Simulation summary

| Compound | Symmetry | System | Theory | Result |
|---|---|---|---|---|
| HfTa₂Nb₂C₅ | C2/m | - | DFT-r2SCAN | N(E) within ~0.2 eV of EF 0.300 states/eV per atom |
| PdAu3In2 | C2/m | (100) surface, 12.0 Å film | DFT-r2SCAN | N(E) within ~0.2 eV of EF 0.308 states/eV per atom |
| Nb₅Ru₃ | P4/mmm | (110)-oriented surface, t_film = 9.0 Å | WC | N(E) within ~0.2 eV of EF 0.963 states/eV per atom |
| SrRuGe₃ | I4mm | (100)-oriented surface, t_film = 11.1 Å | vdW-DF-cx | N(E) within ~0.2 eV of EF 0.591 states/eV per atom |
| Co₂PdNi₃ | C2/m | (010)-oriented surface, t_film = 11.4 Å | DFT-HSE06 | N(E) within ~0.2 eV of EF 0.256 states/eV per atom; spin polarisation of the electronic states near the Fermi level -21.34 %; maximum local spin moment 2.495 Bohr magnetons |
| V5Mo4Rh | P4/mmm | (101) surface, 11.9 Å film | DFT-HSE06 | N(E) within ~0.2 eV of EF 0.638 states/eV per atom |
| InAu₅Sb₂ | P2₁/m | (100)-oriented surface, t_film = 9.7 Å | DFT-PBEsol | N(E) within ~0.2 eV of EF 0.427 states/eV per atom |
| Ca4Pt2Pd | R-3m | - | DFT (LDA) | N(E) within ~0.2 eV of EF 0.323 states/eV per atom |
| TaW6 | R-3 | (10-10) surface, 6.8 Å film | DFT-r2SCAN | N(E) within ~0.2 eV of EF 0.812 states/eV per atom |
| Hf₂NbAg | P4/mmm | (110)-oriented surface, t_film = 9.5 Å | DFT-r2SCAN | N(E) within ~0.2 eV of EF 1.022 states/eV per atom |
| In₆PSb₅ | C2/m | (100)-oriented surface, t_film = 12.9 Å | SG4 | N(E) within ~0.2 eV of EF 0.427 states/eV per atom |
| ZrPd₄Al₃ | R3̄m | - | DFT-PBEsol | N(E) within ~0.2 eV of EF 0.578 states/eV per atom; Hill-averaged shear modulus GH 40.46 GPa; modulus of elasticity (Hill average) 111.3 GPa; elastic stiffness constant C11 251.3 GPa; elastic stiffness constant C12 114.6 GPa; elastic stiffness constant C13 141.6 GPa |
| AgZn₄ | C2/m | (110)-oriented surface, t_film = 10.5 Å | HSEsol | N(E) within ~0.2 eV of EF 0.247 states/eV per atom |
| Sr₂AgGe₂ | C2/m | (010)-oriented surface, t_film = 9.3 Å | HISS | N(E) within ~0.2 eV of EF 0.427 states/eV per atom |
| ordered Mn₂Ga₀.₅Al₂.₅ | C2/m | (100)-oriented surface, t_film = 5.9 Å | DFT-r2SCAN | N(E) within ~0.2 eV of EF 0.456 states/eV per atom; spin polarisation of the electronic states near the Fermi level -9.05 %; maximum local spin moment 4.072 Bohr magnetons |
| ZrCuGe | P4/nmm | (001)-oriented surface, t_film = 6.7 Å | DFT-r2SCAN | N(E) within ~0.2 eV of EF 0.842 states/eV per atom |
| CoPtCu | P4mm | - | DFT-PBEsol | N(E) within ~0.2 eV of EF 0.855 states/eV per atom; spin polarisation of the electronic states near the Fermi level -43.16 %; Hill-averaged shear modulus GH 81.62 GPa; modulus of elasticity (Hill average) 218.4 GPa; elastic stiffness constant C11 364.4 GPa; elastic stiffness constant C12 130.7 GPa |
| ordered TiTa₀.₅Nb₁.₅ | P1̄ | (010)-oriented surface, t_film = 10.7 Å | DFT-r2SCAN | N(E) within ~0.2 eV of EF 1.339 states/eV per atom |
| Y4CuZn2Ga | R-3m | - | r2SCAN+SOC | N(E) within ~0.2 eV of EF 0.773 states/eV per atom |
| Hf2NbVN4 | Cm | (010) surface, 6.2 Å film | DFT-PBEsol | N(E) within ~0.2 eV of EF 0.487 states/eV per atom |
| VNi2Zn | P4/mmm | (110) surface, 7.2 Å film | HISS | N(E) within ~0.2 eV of EF 0.416 states/eV per atom |
| YAg₂In | Fm3̄m | (110)-oriented surface, t_film = 9.7 Å | DFT-PBEsol | N(E) within ~0.2 eV of EF 0.586 states/eV per atom |
| ScRuIn | - | (101̄0)-oriented film, ~11 Å thick, indexed on the ordered crystal's axes | HSE03 | N(E) within ~0.2 eV of EF 0.586 states/eV per atom |
| Zr5MnSb2 | I4/mcm | (101) surface, 12.2 Å film | DFT-r2SCAN | N(E) within ~0.2 eV of EF 0.811 states/eV per atom; spin polarisation of the electronic states near the Fermi level 17.15 %; maximum local spin moment 2.723 Bohr magnetons |